Simulation summary

Tl4SnTe3 (R-3m) by HSE06 hybrid DFT => computed band-gap energy 0.21 eV
monoclinic K3YF6 by HSE06 hybrid DFT => computed band-gap energy 8.74 eV
RaBaF4 (R-3m, rhombohedral) by DD-r2SCANH with spin-orbit coupling => computed band-gap energy 10.82 eV
La2O3 (R-3c) by r2SCANh => computed band-gap energy 5.01 eV; vs expt.: La2O3 (P-3m1): band gap 5.4 eV
SrCaPd (F-43m) by r2SCAN meta-GGA => computed band-gap energy 0.00 eV
Ba3HgCd5P6 (P31m) by DD-RSH-CAM with spin-orbit coupling => computed band-gap energy 1.22 eV
NaPt2Se3 (R-3m, rhombohedral) by r2SCAN+rVV10 => computed band-gap energy 0.77 eV
Dy3Tl5 (Cmcm, orthorhombic) by DFT (PBE) (remark: 4f levels left out) => computed band-gap energy 0.00 eV
AgHg2O2F (C2/m, monoclinic) by HSE06 hybrid DFT => computed band-gap energy 1.36 eV
CsMg4Bi3 (Cmcm, orthorhombic) by HSE06 hybrid DFT => computed band-gap energy 0.63 eV
LiFe3As2 (P4mm) by DFT (PBE) => computed band-gap energy 0.00 eV
ordered K0.75Na0.25NO3 (R3, rhombohedral) by r2SCANh => computed band-gap energy 3.64 eV